DFT results

HfRh2Ni (P4/mmm) by PBEsol+DMFT → largest long-lived d-shell local moment in the paramagnetic state 0.196 μB, largest instantaneous d-electron local moment 1.213 μB, effective mass enhancement 1.395
Fe2Pt3 (I4/mmm), on the lattice of Fe2Ni3 by PBEsol+DMFT → largest long-lived d-shell local moment in the paramagnetic state 1.001 μB, largest instantaneous d-electron local moment 2.000 μB, effective mass enhancement 1.891
La2Ni8SiGe (Immm) by PBEsol+DMFT → largest long-lived d-shell local moment in the paramagnetic state 0.078 μB, largest instantaneous d-electron local moment 1.012 μB, effective mass enhancement 1.344
B2 CoAl (Pm-3m) by PBEsol+DMFT → largest long-lived d-shell local moment in the paramagnetic state 0.146 μB, largest instantaneous d-electron local moment 1.314 μB, effective mass enhancement 1.381
MoMnFeAl (P4mm) by PBEsol+DMFT → largest long-lived d-shell local moment in the paramagnetic state 0.278 μB, largest instantaneous d-electron local moment 1.899 μB, effective mass enhancement 1.357
BaVNiP2 (I-4m2) by PBEsol+DMFT → largest long-lived d-shell local moment in the paramagnetic state 0.761 μB, largest instantaneous d-electron local moment 1.990 μB, effective mass enhancement 1.685
CrGa4 (Im-3m) by PBEsol+DMFT → largest long-lived d-shell local moment in the paramagnetic state 0.095 μB, largest instantaneous d-electron local moment 1.929 μB, effective mass enhancement 1.191
Pd3Au2Sn (P2/m) by PBEsol+DMFT → largest long-lived d-shell local moment in the paramagnetic state 0.018 μB, largest instantaneous d-electron local moment 0.659 μB, effective mass enhancement 1.020
C16 Zr2Ni by PBEsol+DMFT → largest long-lived d-shell local moment in the paramagnetic state 0.035 μB, largest instantaneous d-electron local moment 1.038 μB, effective mass enhancement 1.049
CoZn2 (P-3m1) by PBEsol+DMFT → largest long-lived d-shell local moment in the paramagnetic state 0.725 μB, largest instantaneous d-electron local moment 1.503 μB, effective mass enhancement 2.186
columbium by PBEsol+DMFT → largest long-lived d-shell local moment in the paramagnetic state 0.147 μB, largest instantaneous d-electron local moment 1.747 μB, effective mass enhancement 1.121
Fe3GaGe2 (Cmmm) by PBEsol+DMFT → largest long-lived d-shell local moment in the paramagnetic state 1.294 μB, largest instantaneous d-electron local moment 2.058 μB, effective mass enhancement 3.281
Ba2Co2OSe2F2 (I4/mmm) by PBEsol+DMFT → largest long-lived d-shell local moment in the paramagnetic state 2.847 μB, largest instantaneous d-electron local moment 2.878 μB
TaRu3 (Pm-3m) by PBEsol+DMFT → largest long-lived d-shell local moment in the paramagnetic state 0.142 μB, largest instantaneous d-electron local moment 1.548 μB, effective mass enhancement 1.200
Cu2SnSiO6 (Pmm2), +0.75% shear strain between [100] and [010] by PBEsol+DMFT (remark: not the ground state) → largest long-lived d-shell local moment in the paramagnetic state 0.859 μB, largest instantaneous d-electron local moment 0.941 μB
FeNiPd2P2 (P-4m2) by PBEsol+DMFT → largest long-lived d-shell local moment in the paramagnetic state 0.123 μB, largest instantaneous d-electron local moment 1.678 μB, effective mass enhancement 1.200
Rb2NbSeCl5 (I4mm) by PBEsol+DMFT → largest long-lived d-shell local moment in the paramagnetic state 0.000 μB, largest instantaneous d-electron local moment 1.564 μB
NbAg4 (I4/m) by PBEsol+DMFT → largest long-lived d-shell local moment in the paramagnetic state 0.879 μB, largest instantaneous d-electron local moment 2.037 μB, effective mass enhancement 1.534
costibite cobalt sulfoantimonide by PBEsol+DMFT → largest long-lived d-shell local moment in the paramagnetic state 0.060 μB, largest instantaneous d-electron local moment 1.336 μB, effective mass enhancement 1.257
NbZr3C4 (Pmmm) by PBEsol+DMFT → largest long-lived d-shell local moment in the paramagnetic state 0.068 μB, largest instantaneous d-electron local moment 1.642 μB, effective mass enhancement 1.017
rutile VO2 (P42/mnm), on the lattice of CrO2 by PBEsol+DMFT → largest long-lived d-shell local moment in the paramagnetic state 0.721 μB, largest instantaneous d-electron local moment 1.569 μB, effective mass enhancement 2.242
FeCo2AlC (P4/mmm), +2% biaxial strain in the (100) plane by PBEsol+DMFT → largest long-lived d-shell local moment in the paramagnetic state 0.738 μB, largest instantaneous d-electron local moment 1.871 μB, effective mass enhancement 2.007
Hf3NbN4 (Pmmm) by PBEsol+DMFT → largest long-lived d-shell local moment in the paramagnetic state 0.103 μB, largest instantaneous d-electron local moment 1.611 μB, effective mass enhancement 1.060
HfMoGa (Imma) by PBEsol+DMFT → largest long-lived d-shell local moment in the paramagnetic state 0.100 μB, largest instantaneous d-electron local moment 1.748 μB, effective mass enhancement 1.046